First-principles data

We ran GGA-PBEsol on CoZn$_5$Zr (space group #123) (-2.4% (001) biaxial strain) and found that its atomic volume is 15.1 A^3/atom. We ran r²SCAN on NbS$_2$Se$_4$Ti$_2$ (space group #156) and found that its average DOS within approximately ±0.2 eV of the Fermi level is 0.398 states/eV per atom. We ran HSE06 on PbS$_2$Se$_2$W (space group #164) (in the unit cell of SnWS$_2$Se$_2$) and found that its calculated VBM–CBM gap is 0.00 eV. We ran r²SCAN on Ba4Si3O10 (space group I4/mmm) and found that its calculated VBM–CBM gap is 3.03 eV. We ran TASK on GaSe$_2$Te$_2$TlZn (space group #5) and found that its effective mass of electrons is 0.22 m₀. We ran MACE-MPA-0 (machine-learned potential) on Fe$_8$MnNiPd$_2$ (space group #25) (ε_[001] = +1.2%, uniaxial) and found that its E$_{strained}$ − E$_{unstrained}$ is 0.401 meV/atom and its σ$_{uniaxial}$ (tensile > 0) is 0.889 GPa. We ran PBEsol+SOC on Mn$_2$Se$_4$Si (space group #121) and found that its maximum spin magnetic moment on a single atom is 3.965 μB and its maximum on-site orbital magnetic moment (absolute value) is 0.015 μB. When Ta2TiSiC4 (space group P3m1) is calculated with PBEsol+DMFT, the maximum long-time d-shell magnetic moment in the paramagnetic phase is 0.101 μB, the largest unscreened (instantaneous) d-shell local moment is 1.477 μB and the m*/m$_{band}$ is 1.044. We ran rev-vdW-DF2 on GeBiSbTe4 (space group Cm) and found that its atomic volume is 32.5 A^3/atom. When Au$_3$CuIn$_2$ (space group #156) (in the unit cell of Au$_3$AgIn$_2$) is calculated with GGA-PBEsol, the mean nearest-neighbour distance is 2.785 Å and the mean bond length between the Cu site and its 6 nearest neighbours is 2.698 Å. We ran r²SCAN on CCr$_2$Mo (space group #63) (ε_[100] = +1.5%, uniaxial) and found that its maximum first-shell bond length around molybdenum is 2.974 Å and its average lateral strain is -0.496 %. We ran HSE06 on ordered Mg$_{0.5}$Zn$_{0.5}$Se (space group #160) and found that its effective mass of electrons is 0.16 m₀. When Hf$_2$N$_2$Zr (space group #160) (under 10 GPa) is calculated with r²SCAN, the reflectivity R(λ = 589 nm) is 50.12 %, the optical constant n at 589 nm is 2.782, the imaginary part of the refractive index at 589 nm is 2.829, the optical constant n at 193 nm is 2.474 and the imaginary part of the refractive index at 193 nm is 1.579. We ran r²SCAN on Au$_2$Ru$_3$Sc$_6$ (space group #71) and found that its average DOS within approximately ±0.4 eV of the Fermi level is 0.482 states/eV per atom. When Al$_4$Co$_2$Sc$_3$ (space group #174) (magnetic moments reversed on every other (0001) plane) is calculated with TPSS (remark: doubtful: it includes the strain energy of another functional's geometry), the total energy with respect to the ferromagnetically initialised solution is -1.38 meV per Co atom. We ran vdW-DF3-opt2 on Hf$_4$InRu$_5$ (space group #123) (remark: doubtful: it includes the strain energy of another functional's geometry) and found that its formation energy from the elements is -0.67 eV per atom. We ran HSE06 on F$_2$PtS$_2$ (space group #12) (under 1.5 GPa) and found that its calculated VBM–CBM gap is 0.00 eV. When CoGe$_2$Hf$_2$NiSi$_2$ (space group #1) (ordering with P1 symmetry, 38% of pairs unlike) is calculated with r²SCAN, the average DOS within approximately ±0.4 eV of the Fermi level is 0.359 states/eV per atom and the ΔE relative to the Pm ordered structure (75% unlike pairs) is -4.933 meV/atom. We ran GGA-PBEsol on CoHfSi$_2$V (space group #119) and found that its minimum optical phonon frequency ω$_{min}$ at the Γ point (imaginary modes negative) is -89.41 1/cm. We ran HSE06+D3(BJ) on C7H4NiO2S7 (space group C2/c) (at 4 GPa) and found that its effective mass of electrons is 2.04 m₀. When Ba2ZnBi2 (space group Ibam) (-2.4% uniaxial strain along [010]) is calculated with HSE06, the maximum first-shell bond length around barium is 3.739 Å and the average lateral strain is 0.511 %. We ran rev-vdW-DF2 on S$_5$Se$_3$TaW$_3$ (space group #8) and found that its average DOS within approximately ±0.4 eV of the Fermi level is 0.287 states/eV per atom. We ran r2SCAN+D3(BJ) on NS$_2$ (space group #204) (remark: doubtful: two programs disagree under rev-vdW-DF2) and found that its mean nearest-neighbour distance is 1.540 Å. We ran GGA-PBEsol on Cu$_2$Ga$_2$O$_5$Se$_2$Sr$_3$ (space group #139) (ε_[100] = +1%, uniaxial) and found that its E$_{strained}$ − E$_{unstrained}$ is 0.416 meV/atom and its σ$_{uniaxial}$ (tensile > 0) is 0.966 GPa. When Au$_3$Pt$_4$ (space group #146) is calculated with HSE06, the average DOS within approximately ±0.2 eV of the Fermi level is 0.441 states/eV per atom. We ran GGA-PBEsol on GeO$_4$Sc$_2$ (space group #166) (under 3 GPa) and found that its atomic volume is 12.3 A^3/atom. We ran HSE06 on YbAs (space group Fm-3m) (remark: without LO-TO splitting) and found that its ω$_{max}$(Γ) is 163 1/cm. We ran PBE+U on Ba$_3$Co$_2$O$_6$ (space group #139) and found that its unit-cell parameter a is 4.036 Å and its cell length c is 21.35 Å. We ran PBEsol+D3(BJ) on BrCs$_2$N$_3$ (space group #127) and found that its atomic volume is 25.4 A^3/atom. When Fe5Si (space group C2/m) (no spin) is calculated with LDA, the average DOS within approximately ±0.2 eV of the Fermi level is 1.516 states/eV per atom and the ΔE relative to the FM-initialized calculation is 32.13 meV per Fe atom. We ran r2SCAN+D3(BJ) on F (space group Cmce) (remark: doubtful) and found that its calculated VBM–CBM gap is 3.57 eV. We ran r2SCAN+D3(BJ)-ATM on AlCu$_4$Sc$_5$ (space group #123) (ε_[100] = +1.5%, uniaxial) and found that its average DOS within approximately ±0.2 eV of the Fermi level is 0.656 states/eV per atom.